Formula  Space group  System  Theory  Remark  Result
Ti4GaAlN2  P-6m2  -  r2SCAN+SOC  -  density of electronic states g(E) within roughly 0.4 eV on either side of the Fermi level 0.420 states/eV per atom
SnNb2MoS8  P3m1  -  rVV10  -  density of electronic states g(E) within roughly 0.4 eV on either side of the Fermi level 0.390 states/eV per atom; near-EF spin polarization -7.45 %; largest atomic spin magnetic moment 0.380 μ_B
barite (BaSO4)  -  (001)-oriented surface, 3.6 Å thick film  hybrid DFT (HSE06)  -  ionization potential (IP) 7.5 eV
Cd5Zn3Se8  Cm  neutral Zn-site vacancy (VZn) (site 2 of 3), 32-atom supercell, elemental reference states  r2SCAN+D4  -  formation energy E_f 3.6 eV
PbClI(100) surface  P4/nmm  14.2 Å thick film  HISS+SOC  -  calculated Eg 2.8 eV
Y3ScIn4(110) surface  P4/mmm  5.1 Å thick film  HSE12s  doubtful: it includes the strain energy of another functional's geometry  E_surf 0.9 J/m²
HfZrMnFe  F-43m  neutral Zr-on-Fe antisite, 32-atom cell  DFT-PBEsol  -  density of electronic states g(E) within roughly 0.4 eV on either side of the Fermi level 0.868 states/eV per atom; net spin magnetization integrated over the cell 0.000 μ_B; largest atomic spin magnetic moment 0.000 μ_B
TaW2Mo4(010) surface  Cm  6.3 Å thick film  hybrid DFT (HSE06)  -  vacuum work function 4.0 eV
NaRuO3  C2/m  -  DFT-PBEsol  -  V/N 12 Å3/atom
Ba4As  R-3m  -  DFT (r2SCAN)  -  a-axis lattice constant 9.285 angstrom; c-axis lattice parameter 11.37 angstrom
V3Ag2  I4/mmm  (110) surface, 4.2 Å film  HISS  -  density of electronic states g(E) within roughly 0.2 eV on either side of the Fermi level 0.553 states/eV per atom
Y4PdZn2Al  -  (10-10) film, about 7 Å thick ({211} on the underlying cubic axes)  hybrid DFT (HSE06)  -  calculated Eg 0.0 eV